DFT results

We ran PBEsol on r2SCAN+rVV10 geometries on a short-circuited TiN(111)/Hf0.5Zr0.5O2(001)/TiN(111) capacitor with a polar Pca2_1 film and Ti-terminated electrodes (t = 8 cation layers, ordered alloy, B1 TiN strain-matched to the film, abrupt monodomain model, P = 0 for cubic fluorite, 1/6 excess O per outermost cation at the top interface, P pointing from bottom to top) (remark: the same calculation in HSE06 missed its lab check; sensitive to spin) and found that its electron barrier (interface that the polarization points away from) is 0.80 eV and its electron barrier (interface that the polarization points toward) is 0.62 eV.